First-principles data

Q: What does r2SCAN give for MgZn3O4 in P3m1 (under uniaxial strain of +1.5% in the [0001] direction)?
A: The E_strain is 1.106 meV/atom and the applied uniaxial stress (σ > 0 for tension) is 2.121 GPa.

Task: estimate the LDA result for AgCuHgGeSe4 in I-4 ((100) in-plane biaxial strain of +1%).
Answer: E_strain 0.525 meV/atom and mean in-plane stress σ∥ (positive = tensile) 0.367 GPa

Task: estimate the MACE-MPA-0 (machine-learned potential) result for InGa4P2As3 in R3m (+2.4% biaxial (0001) strain at constant perpendicular cell length).
Answer: E_strain 12.90 meV/atom and mean in-plane stress σ∥ (positive = tensile) 3.415 GPa

Task: estimate the optB88-vdW result for Cs3K2AuSb2 in R-3m ((0001) in-plane biaxial strain of +2.4%).
Answer: E_strain 5.881 meV/atom and mean in-plane stress σ∥ (positive = tensile) 0.891 GPa

Q: What does r2SCAN give for antiperovskite Sr3SnO (under uniaxial strain of -0.8% in the [001] direction)?
A: The E_strain is 0.457 meV/atom and the applied uniaxial stress (σ > 0 for tension) is -0.658 GPa.

Task: estimate the PBEsol result for Al2NP in P3m1 ((11-20) in-plane biaxial strain of -0.8%).
Answer: E_strain 1.154 meV/atom and mean in-plane stress σ∥ (positive = tensile) -1.669 GPa

Q: What does PBEsol give for Ga2Al2BAs5 in R3m (+1.5% biaxial (10-10) strain at constant perpendicular cell length)?
A: The E_strain is 5.416 meV/atom and the mean in-plane stress σ∥ (positive = tensile) is 2.668 GPa.

Task: estimate the r2SCAN-L result for monocalcium aluminate in P21/m (uniaxial [100] strain of +2.4%, laterally clamped).
Answer: E_strain 7.004 meV/atom and applied uniaxial stress (σ > 0 for tension) 9.603 GPa

Q: What does PBEsol give for chalcopyrite magnesium germanium phosphide (under uniaxial strain of +0.8% in the [001] direction)?
A: The E_strain is 0.162 meV/atom and the applied uniaxial stress (σ > 0 for tension) is 0.300 GPa.

Task: estimate the PBEsol result for CsRbV2N4 in F-43m (under uniaxial strain of -2% in the [110] direction).
Answer: E_strain 2.529 meV/atom and applied uniaxial stress (σ > 0 for tension) -2.285 GPa

Q: What does PBEsol give for YSH in P-6m2 ((11-20) in-plane biaxial strain of +1.6%)?
A: The E_strain is 4.945 meV/atom and the mean in-plane stress σ∥ (positive = tensile) is 3.421 GPa.

Q: What does WC give for SiGe in R-3m (-0.75% biaxial strain in the (0001) plane)?
A: The E_strain is 1.539 meV/atom and the mean in-plane stress σ∥ (positive = tensile) is -1.497 GPa.

Q: What does PET-OMat-S (machine-learned potential) give for Al4PAs2Sb in I-42m (under uniaxial strain of +3% in the [100] direction)?
A: The E_strain is 4.858 meV/atom and the applied uniaxial stress (σ > 0 for tension) is 2.204 GPa.

Q: What does r2SCAN+D3(BJ)-ATM give for Ba2BiNbO6 in R-3 (+1% biaxial strain in the (0001) plane)?
A: The E_strain is 2.307 meV/atom and the mean in-plane stress σ∥ (positive = tensile) is 2.355 GPa.

Task: estimate the PBEsol result for Na3H2At in I4/mmm ((001) in-plane biaxial strain of +2%).
Answer: E_strain 2.523 meV/atom and mean in-plane stress σ∥ (positive = tensile) 0.985 GPa

Task: estimate the PBEsol result for GaAl2As3 in I-4m2 (under uniaxial strain of +2% in the [001] direction).
Answer: E_strain 2.118 meV/atom and applied uniaxial stress (σ > 0 for tension) 1.538 GPa